Calculated properties

We ran ωB97M(2)//PBE0-D3(BJ) on the gas-phase reaction SiH3(SH) → SiH2 + H2S (remark: not checked against measurements) and found that its molar enthalpy of reaction, Δ_rH_m, at 298 K is 275.3 kJ mol⁻¹.

We ran PBE0-D3(BJ) on the gas-phase reaction Si(OMe)4 + H2S → Si(OMe)3(SH) + MeOH (remark: not checked against measurements) and found that its molar enthalpy of reaction, Δ_rH_m, at 298 K is 47.1 kJ mol⁻¹ and its entropy change of the reaction at 298 K and 1 bar is 25 J/(mol K).